First-principles data

r²SCAN+U gives the rubidium cobalt fluoride RbCo2F7 in I41/amd, #141 a volume of 13.9 Å^3/atom. r2SCAN meta-GGA predicts that Ag2AlBS4 in Pc, #7 has a computed min. direct gap of 2.82 eV. r²SCAN, harmonic predicts that the radium magnesium uranium oxide Ra2MgUO6 in Fm-3m, #225 has a softest optical mode frequency at the Γ point (r2SCAN, negative for an unstable mode) of 89 cm⁻¹, an ω_max(Γ) (r2SCAN, no LO-TO splitting) of 720 cm⁻¹, an ω_min at cell-doubling q-points (r2SCAN, negative if imaginary) of 60 cm⁻¹, a frequency of the leading phonon instability in r²SCAN (negative, 0 if no mode is unstable) of 0 cm⁻¹, an upper limit of the r2SCAN phonon spectrum of 720 cm⁻¹ and a r²SCAN mean phonon frequency of 270 cm⁻¹. r2SCAN meta-GGA gives Y4Se5S in Pmc21, #26 a magnetization M of 0.00 Bohr magnetons per atom. r2SCAN meta-GGA gives TiPN3 in C2/c a computed min. direct gap of 1.23 eV. r2SCAN meta-GGA predicts that BABF (BaAl(BO3)F2) in P-62c, #190 has a magnetization M of 0.00 Bohr magnetons per atom. r²SCANh gives Ca2LuTaO6 in P21/c a volume of 12.7 Å^3/atom. r²SCAN+U gives iron tetrafluoride (FeF4) in P21212, #18 a volume of 12.3 Å^3/atom. r2SCAN meta-GGA predicts that intermetallic EuZn2Al2 in I4/mmm, #139 has a volume of 19.4 Å^3/atom. DFT (PBE) predicts that hafnium diselenide (HfSe2) in P-3m1, #164 has a formation energy from the elements of -1.34 eV atom⁻¹. r2SCAN meta-GGA gives intermetallic RbInGa2 in Imm2, #44 a magnetization M of 0.00 Bohr magnetons per atom. r²SCAN+U predicts that the rubidium manganese fluoride Rb7Mn2F11 in Cmmm, #65 has a volume of 19.9 Å^3/atom. r2SCAN meta-GGA predicts that L12 FePd3 in Pm-3m, #221 has a volume of 14.4 Å^3/atom. r²SCAN+U gives NiPt3O6 in Cmmm a largest atom-resolved magnetic moment of 1.73 μ_B, a magnetization of 0.00 T and a min(E_non-FM) − EFM of -4 meV per magnetic atom. r²SCAN+U gives NiU3O10 in P-1 a volume of 14.4 Å^3/atom. r2SCAN meta-GGA predicts that Hf2Si2AsSe in P4/nmm (no spin) has a computed VBM–CBM gap of 0.00 eV. r2SCAN meta-GGA predicts that CdRh2Se4 in Fd-3m has a modulus of rigidity (G) of 31 GPa and a modulus of elasticity of 84 GPa. r2SCAN meta-GGA predicts that the calcium rhodium silicide Ca2RhSi2 in C2/m, #12 has a computed VBM–CBM gap of 0.00 eV. r²SCAN+U predicts that CoH2F4(HF2) in P-1, #2 has a largest atom-resolved magnetic moment of 3.12 μ_B, a magnetization of 0.00 T and a min(E_non-FM) − EFM of -1.2 meV per magnetic atom. r2SCAN meta-GGA predicts that intermetallic GdIr4Be in Cmmm, #65 has a volume of 15.6 Å^3/atom. r2SCAN meta-GGA gives Ni6Sn2Si in P-62m a volume of 13.2 Å^3/atom. r²SCAN+U predicts that LiMnFeO4 in Cc has a degree of spin polarisation of a current flowing in the best direction of 0.0 %, a maximum altermagnetic splitting ΔE_max of 0.00 eV, an average altermagnetic spin splitting of 0.000 eV and an energy gain of the most stable altermagnetic configuration over the lowest non-altermagnetic one of -11.0 meV per magnetic atom. r²SCAN+rVV10 predicts that the sodium palladium bromide Na2PdBr6 in P-31m, #162 has a mass per unit volume of 4.27 g/cm3 and a cohesive energy of 2.58 eV atom⁻¹. r2SCAN meta-GGA predicts that the rubidium zinc arsenide RbZnAs in P63/mmc, #194 has a magnetization M of 0.00 Bohr magnetons per atom.